First-principles data

PBEsol run on MoTi4C5 (I4/m) finished: bulk modulus = 291 GPa
r²SCAN run on BeZnTe2 (R3m), +4.5% biaxial strain in the (0001) plane finished: mean lattice thermal conductivity at 300 K = 11.62 W/(m K), lattice thermal conductivity across the c axis at 300 K = 11.29 W/(m K), lattice thermal conductivity along the c axis at 300 K = 12.28 W/(m K), mean lattice thermal conductivity at 300 K with a single isotope of each element = 12.14 W/(m K)
HSE06 run on Pt5In (P-62m, hexagonal), +1.6% biaxial strain in the (0001) plane finished: volume = 16.0 Å³ per atom
r²SCAN run on ZnSnSe3 (R-3, rhombohedral) finished: formation energy = -0.50 eV per atom